r2SCAN run on NaZnP (P63/mmc) finished: magnetization M = 0.00 μB per atom
r²SCAN+U run on triclinic Ti₃Cu₂O₇ (P-1) finished: calculated energy band gap = 1.46 eV